Computed values

Hf4CN3 in No. 221, (001) plane strained biaxially by -1%
functional: PET-MAD-S 1.6 (machine-learned potential)
energy difference ΔE with respect to the unstrained lattice: 4.828 meV per atom
mean biaxial stress (tension positive): -6.674 GPa

β-diindium triselenide in No. 166
functional: PBE+D3(BJ)
remark: doubtful
DOS within ~0.2 eV of EF: 0.104 states/eV per atom

CsKNb2O6 in P4/mmm
functional: MACE-MPA-0 (machine-learned potential)
elastic stiffness coefficient c44: 90.58 GPa
Poisson's ratio (Voigt–Reuss–Hill average): 0.238
polycrystalline P-wave velocity: 7.365 km s⁻¹
transverse elastic wave velocity in the polycrystal: 4.319 km s⁻¹
θD from the mean sound velocity: 591.9 K

InAl2As3 in P3m1
functional: rVV10
remark: doubtful
DOS within ~0.2 eV of EF: 0.413 states/eV per atom

klockmannite copper monoselenide, +2% uniaxial deformation along [0001]
functional: GGA-PBEsol
unit-cell edge length a: 3.958 angstrom
c-axis length: 17.55 angstrom
mass density: 5.964 g cm⁻³
mean nearest-neighbor separation: 2.355 angstrom
minimum first-shell distance around Cu: 2.285 angstrom
longest Cu–X distance (X = first-shell neighbor): 2.476 angstrom
experiment: unstrained CuSe (klockmannite, P63/mmc): density = 6.122 g/cm³ (298 K, X-ray density); unstrained CuSe (klockmannite, approximately B18 type, P63/mmc): a = 3.94, c = 17.25 Å (subcell; superstructure a'=12a)

AgFeAsCl in No. 160, lattice parameters set to AgNiAsCl values
functional: GGA-PBEsol
mean nearest-neighbor separation: 2.391 angstrom
mean distance d_avg of the 6 nearest atoms from the Fe site: 2.396 angstrom

KSbCrO4 in No. 148
functional: PBE+U
net magnetization: 0.43 μ_B/atom

Na3RbF4 in Imma, Imma order with 50% unlike pairs
functional: MS2
electron effective mass: 0.56 m_0

La2AuAgSb4 in No. 115
functional: revPBE
calculated E_gap: 0.00 eV

KSrCO3F in No. 187, uniaxially strained by +1.5% along [0001], zero transverse strain
functional: GGA-PBEsol
mean nearest-neighbor separation: 1.843 angstrom
minimum first-shell distance around O: 1.298 angstrom
longest O–X distance (X = first-shell neighbor): 1.298 angstrom

Al8Te2Se3S3 in No. 8, (100) plane strained biaxially by -0.75%
functional: r2SCAN meta-GGA
calculated E_gap: 1.45 eV

lutetium orthotantalate (LuTaO4) in No. 115
functional: GGA-PBE
E_f: -3.07 eV per atom

Sc7InN8 in No. 12
functional: PET-MAD-S 1.6 (machine-learned potential)
volume: 11.5 Å3/atom

InNaO in No. 123, (001) plane strained biaxially by +2%
functional: rVV10
DOS within ~0.2 eV of EF: 0.227 states/eV per atom
Fermi-surface average of vF: 5.286 10⁵ m/s
energy difference ΔE with respect to the unstrained lattice: 3.015 meV per atom
mean biaxial stress (tension positive): 1.628 GPa

ScPb2BiO6 in No. 38
functional: HSE06 hybrid DFT
calculated lowest direct band-gap energy E_dir: 0.641 eV

Re2Pb in No. 139
functional: GGA-PBEsol
DOS within ~0.2 eV of EF: 0.692 states/eV per atom
Fermi-surface average of vF: 4.535 10⁵ m/s

indium(III) antimonide (InSb) in No. 225, lattice parameters set to InAs values
functional: DFT-LDA
K0: 143 GPa
experiment: unstrained InSb (zincblende, F-43m): bulk modulus = 46.5 GPa (ultrasonic)

NaTiNBr in No. 160, (0001) plane strained biaxially by -1.5%
functional: SCAN
net magnetization: 0.25 μ_B/atom

LaScB2O6 in No. 148
functional: MACE-MPA-0 (machine-learned potential)
K0: 128 GPa

NaMnAs in No. 129, (110) plane strained biaxially by +1.2%
functional: TASK
electron effective mass: 1.65 m_0

CdZnS2 in P-4m2
functional: HSE06 hybrid DFT
calculated lowest direct band-gap energy E_dir: 2.787 eV

YSc3Al2N6 in C2, -1% biaxial strain in the (001) plane
functional: HSEsol
remark: doubtful: the step to a band edge, which was taken from another method's bands, may not hold here
calculated E_gap: 1.54 eV

InAlAsSb in No. 25
functional: PET-OMat-S (machine-learned potential)
E_f: 0.09 eV per atom

TiSSe, nanosheet, lattice parameters set to HfSSe values
functional: rSCAN
remark: doubtful
electron affinity (EA): 5.54 eV